| Compound | Symmetry | Case | Theory | Ionization energy [eV] |
|---|---|---|---|---|
| (100) tetragonal ordered AlP0.4As0.6 surface | I-4m2 | 5.9 Å thick film | DFT-LDA | 5.49 |
| Na2Bi2S3Te | Cm | (010) surface, 4.2 Å film | GGA-PBE | 4.90 |